DFT results

Compound & Symmetry & Case & Method & Remark & Result \\
\hline
tetragonal Pb0.833Sr0.167TiO3 with a 180° domain wall parallel to (100) & - & 180-site random alloy, single realization & r²SCAN+rVV10 & - & mean bond length dav of Pb away from the domain wall 2.793 Å; mean bond length dav of Sr away from the domain wall 2.788 Å; mean bond length dav of Ti away from the domain wall 1.996 Å; average length of the bonds formed by Pb at the domain boundary 2.801 Å; average length of the bonds formed by Sr at the domain boundary 2.776 Å; average length of the bonds formed by Ti at the domain boundary 1.990 Å \\
the gas-phase dissociative electron attachment e⁻ + CoH2Cl → CoH2 + Cl⁻ & - & - & PBE0-D3(BJ)//ωB97X-D3(BJ) & not checked against measurements; a ground state's spin is unsure; a species has a lower, rearranged form & thermochemical threshold at 0 K -1.40 eV \\
defect complex of an oxygen vacancy and an added nitrogen atom near the a-Al2O3/a-In3GaZn2O8 heterointerface & - & 0.4 Å into the a-Al2O3 from interface 1 & HSE06 & one site in one model; a lower structure may be missing; not checked against measurements & E_reaction (passivation, N2 reservoir) at EF = E_midgap of amorphous In3GaZn2O8, negative for exothermic 4.12 eV; reaction energy of passivation by NH3 with release of 3/2 H2, Fermi level at midgap of amorphous In3GaZn2O8 (negative = exothermic) 5.23 eV \\
amorphous In-Ga-Zn oxide (In:Ga:Zn = 1:4:1) & - & Ga atom (bonded to 5 O; 2.42 Å from the defect) at interstitial H (charge +1; as a hydroxyl; nearest metals Ga at 2.4 Å, Ga at 2.6 Å, In at 2.6 Å, Ga at 2.8 Å and Ga at 2.9 Å) & LAK on r²SCAN geometries & such values missed their lab check; a learned potential made the glass; includes a lasting rearrangement of the glass & gallium-71 quadrupolar coupling C_Q 16.2 MHz \\
Si(111) covered by 1 ML H (one per top Si atom) & - & etch step (*Si)Si(OH)3 + H2O(g) → *SiH + Si(OH)4(g) (H2O breaking the last Si-Si back bond), lateral cell area of 1.15 nm² & rev-vdW-DF2//r²SCAN+rVV10 & not checked against measurements; the reference surface relaxed to a lower form & reactant adsorption energy before reaction (negative means binding) -0.46 eV; ΔE_rxn (separated reactants → separated products) -0.73 eV; ΔE from separated reactants to adsorbed products, prior to desorption -0.97 eV; E_des(product) 0.24 eV \\
polar Pca2_1 Hf0.5Zr0.5O2(001) slab between the Mo faces of two MoN(0001) electrodes shorted together & - & 8-cation-plane slab with ordered cations, MoN in the NiAs structure epitaxially strained to the slab, atomically abrupt contacts, no domain walls, zero of polarization at cubic fluorite & r²SCAN+rVV10 & not checked against measurements; the electrode is strained by up to 8.1% & zero-field out-of-plane polarisation of the structure at the film centre, referenced to the cubic fluorite phase 63.2 μC/cm²; electric displacement field at the center of the film 65.2 μC/cm²; out-of-plane lattice strain in the center of the film relative to bulk under the same in-plane strain -0.4 % \\
the gas-phase dissociative ionization e⁻ + Ru(allyl)2(cod) → Ru(allyl)2⁺ + cod + 2 e⁻ & - & cod: 1,5-cyclooctadiene & r²SCAN-D4//ωB97X-D3(BJ) & not checked against measurements & thermochemical threshold at 0 K 8.93 eV \\
gas-phase ion-pair formation e⁻ + Ru(EtCp)Me → RuMe⁺ + EtCp⁻ + e⁻ & - & - & PBE0-D3(BJ)//ωB97X-D3(BJ) & not checked against measurements; a ground state's spin is unsure & thermochemical threshold at 0 K 9.60 eV \\
substitutional F at the O site in a-InGaZnO with In:Ga:Zn = 2:2:1 & - & O site initially coordinated by four In (2.10, 2.11, 2.16, 2.65 Å), Fermi level at the CBM, chemical potentials from ½F2 and ½O2 & HSE06 & a learned potential made the glass; not checked against measurements; one site in one model; includes a lasting rearrangement of the glass & energy required to form the defect in charge state +1 -0.87 eV; energy required to form the defect in charge state -1 -0.20 eV \\
gas-phase dissociation Mo(NtBu)2H → Mo(NtBu)2 + H & - & - & r²SCAN-D4//ωB97X-D3(BJ) & not checked against measurements; a ground state's spin is unsure & BDE at 0 K 3.08 eV \\
am-Ga2O3 & - & Ga atom (bonded to 5 O; 2.16 Å from the defect) at an O vacancy (charge +2; the missing O was bonded to 3 Ga; nearest metals Ga at 2.2 Å, Ga at 2.3 Å, Ga at 2.7 Å, Ga at 3.3 Å and Ga at 3.8 Å) & HSE06 on r²SCAN geometries & such values missed their lab check; a learned potential made the glass; the sign means little, as η is near 1 & gallium-71 quadrupolar coupling C_Q 6.6 MHz \\
GaF3(01-12) at its fivefold site & - & reaction Ga* + F* + HCOOH(g) → Ga(HCOO)* + HF(g) at a top Ga atom (originally bonded to 5 F), 2.01 nm² cell & r²SCAN+rVV10 & not checked against measurements & ligand-uptake reaction energy -1.15 eV \\
RuSi & Pm-3m & bound Cl–vacancy pair, with the vacancy on the Si site,, Cl coordinated by 8 Ru and 6 Si, vacancy formation energy included, Cl from HCl releasing H2, removed Si referenced to elemental Si & r2SCAN & not checked against measurements & E_sol (no ZPE) 5.13 eV; ZPE-corrected solution energy 5.12 eV \\
an isolated pair of neutral Y and Ru atoms & - & lowest electronic state found, spin-unrestricted & scalar-relativistic r²SCAN & - & ⟨S²⟩ value at R = 1.3 Å 0.75; ⟨S²⟩ value at R = 1.4 Å 0.75; ⟨S²⟩ value at R = 1.5 Å 0.75; ⟨S²⟩ value at R = 1.6 Å 0.75; ⟨S²⟩ value at R = 1.8 Å 0.75; ⟨S²⟩ value at R = 2 Å 0.91 \\
step in which adsorbed CH2CCH and adsorbed O react to give adsorbed CHCCH and adsorbed OH on Mo(321) & - & - & r²SCAN+rVV10//rev-vdW-DF2 & the same calculation in rev-vdW-DF2 missed its lab check & transition-state energy relative to the separately adsorbed reactants 1.61 eV \\
O vacancy with added 2 H near the interface of SiO2 on the polar faces of 4H-SiC & - & depth 0.9 Å in a-SiO2 from interface 1, on Si-face 4H-SiC (0001) & r2SCAN & one site in one model; this method missed its lab check & bond length Si-H (q = 0) 1.455 Å; silicon–hydrogen harmonic stretching wavenumber, charge state 0 2376 1/cm; Si-H stretching-mode wavenumber including anharmonicity, charge state 0 2316 1/cm; harmonic Si-D stretch wavenumber at charge state 0 1710 1/cm; anharmonic Si-D stretch wavenumber at charge state 0 1678 1/cm \\